DFT results

r2SCAN predicts that Ba3Ti2O7 (Fmm2) has an electronic permittivity of 4.87, a lowest optical vibration at Γ of 79 cm⁻¹, a highest vibration at Γ, with the longitudinal shift of 657 cm⁻¹ and a mean frequency of the polar vibrations of 199 cm⁻¹. r2SCAN gives Rb2SrP2O7 (C2/c) a net moment of 0.00 μB per atom.